compound, system, functional, remark, result
"CoCp2 adsorbed on fluorinated wurtzite ZnO(10-10), with 11.9 F per nm²", "adsorbed as the whole molecule, 0.75 per square nanometre", r2SCAN+rVV10, "a self-trapped state could be lower; the gap nearly closes, so it's sensitive to the cell and method; the surface is metastable, as it has a lower form", "E_ads,nl (nonlocal dispersion part of the adsorption energy) -0.51 eV"
"AlMe3 adsorbed on fluorinated rutile SnO2(110), with 4.7 terminal F and 4.7 bridging F per nm²", "coverage 0.78 per nm², reacted: its Al on 2 F, rearranged, and in the adsorbate 1 Al-C bond opened and 1 C-C bond formed", r2SCAN+rVV10, "electrons probably enter the slab's conduction band, so it's sensitive to the cell and method", "E_ads,nl (nonlocal dispersion part of the adsorption energy) -0.29 eV"
"AlHMe2 adsorbed on Ir(111), with a quarter layer of O in fcc hollows (2×2)", "coverage 0.98 per nm², reacted: split into AlCH3 (on Ir and O), H (on Ir) and CH3 (on O), 1 Al-H and 1 Al-C bonds opened", r2SCAN+rVV10, -, "E_ads,nl (nonlocal dispersion part of the adsorption energy) -0.45 eV"
Co(0001) with adsorbed SnCl4 and no other surface species or termination layer, "coverage 1.19 per nm², reacted: split into Sn (on Co) and 4 × Cl (on Co), 4 Sn-Cl bonds opened", r2SCAN+rVV10, -, "E_ads,nl (nonlocal dispersion part of the adsorption energy) -0.91 eV"
Si2H6 adsorbed on bare RuAl(110), "coverage 1.00 per nm², reacted: split into 2 × SiH (on Ru) and 4 × H (on Ru), 4 Si-H and 1 Si-Si bonds opened", r2SCAN+rVV10, -, "E_ads,nl (nonlocal dispersion part of the adsorption energy) -0.48 eV"
H adatom on a bare rutile-GeO2(110) slab, θ = 0.93 nm⁻², r2SCAN+rVV10, "a self-trapped state could be lower; the gap nearly closes, so it's sensitive to the cell and method", "E_ads,nl (nonlocal dispersion part of the adsorption energy) -0.04 eV; ΔZPE_ads 0.31 eV; highest harmonic wavenumber of the adsorbate 3688 cm-1"
atomic Cl adsorbed on β-Si3N4(0001) with 6.0 F and 6.0 NH per nm², θ = 0.67 nm⁻², r2SCAN+rVV10, "the gap nearly closes, so it's sensitive to the cell and method", "E_ads,nl (nonlocal dispersion part of the adsorption energy) -0.15 eV; ΔZPE_ads 0.02 eV; highest harmonic wavenumber of the adsorbate 117 cm-1"
"HCl adsorbed on fluorinated monoclinic ZrO2(001), with 7.5 bridging F per nm²", "coverage 0.93 per nm², reacted: split into Cl (on Zr) and H (on O), 1 Cl-H bond opened", r2SCAN+rVV10, -, "E_ads,nl (nonlocal dispersion part of the adsorption energy) -0.18 eV"
"CF on H-terminated Si0.5Ge0.5(100)-(2×1), with one H per dimer atom", "coverage 0.82 per nm², reacted: CHF (with H from the surface, on Ge and Si)", r2SCAN+rVV10, one random arrangement of the alloy, "E_ads,nl (nonlocal dispersion part of the adsorption energy) -0.13 eV"